Crystal & System & Method & C 2p AO contribution to the excess-electron MO (rearranged anion) [%] & Mo 4d AO contribution to the excess-electron MO (rearranged anion) [%] & O 2p AO contribution to the excess-electron MO (rearranged anion) [%] & RMS radius of the excess-electron orbital in the rearranged anion [Å] \\
\hline
gaseous MoO2Et & name: ethyldioxomolybdenum & ωB97M-V//ωB97X-D3(BJ) & 38 & 37 & 18 & 1.7 \\